DFT results

Crystal & Symmetry & System & Functional & Result \\
\hline
TiTaNb6 & Amm2 & - & PBEsol & DOS within ~0.2 eV of E$_{F}$ 1.527 states/eV per atom \\
intermetallic Pt$_{4}$Cu & I4/mmm & - & BEEF-vdW & DOS within ~0.2 eV of E$_{F}$ 1.577 states/eV per atom \\
intermetallic MgLaSn$_{2}$ & P4/mmm & - & optB88-vdW & DOS within ~0.2 eV of E$_{F}$ 0.558 states/eV per atom \\
barium yttrium oxide Ba$_{2}$YO$_{4}$ & I4/mmm & in the Ba$_{2}$InO$_{4}$ lattice & LDA & DOS within ~0.2 eV of E$_{F}$ 0.913 states/eV per atom \\
La2YTi & Pmmm & on the lattice of La2YSc & r2SCAN+SOC & DOS within ~0.2 eV of E$_{F}$ 1.367 states/eV per atom \\
NbAsS & Immm & -1.5% uniaxial strain along [001] & HSE06 & DOS within ~0.2 eV of E$_{F}$ 0.307 states/eV per atom; E$_{strained}$ − E$_{unstrained}$ -8.182 meV atom⁻¹; uniaxial normal stress (compression negative) 0.282 GPa \\
intermetallic CoCuSn$_{4}$ & P4/mmm & - & r2SCAN & DOS within ~0.2 eV of E$_{F}$ 0.395 states/eV per atom \\
HfV3CN3 & Amm2 & - & r2SCAN+SOC & DOS within ~0.2 eV of E$_{F}$ 0.524 states/eV per atom \\
W$_{3}$NbCN$_{3}$ & Amm2 & - & optPBE-vdW & DOS within ~0.2 eV of E$_{F}$ 0.382 states/eV per atom \\
intermetallic SrZn$_{2}$ & P4/nmm & in the SrAl$_{2}$ lattice & r2SCAN & DOS within ~0.2 eV of E$_{F}$ 0.654 states/eV per atom; direction-averaged Drude plasma frequency 4.618 eV; Drude ħω_p (ab-plane component) 5.320 eV; bare c-axis plasma frequency ω$_{p}$,c 2.715 eV; direction-averaged ρλ 14.05 10⁻¹⁶ Ω m²; basal-plane ρλ 10.72 10⁻¹⁶ Ω m² \\
V$_{6}$CN$_{2}$ & P312 & - & BEEF-vdW & DOS within ~0.2 eV of E$_{F}$ 0.530 states/eV per atom \\
titanium nitride & P$\bar{6}$2m & - & LDA & DOS within ~0.2 eV of E$_{F}$ 0.840 states/eV per atom \\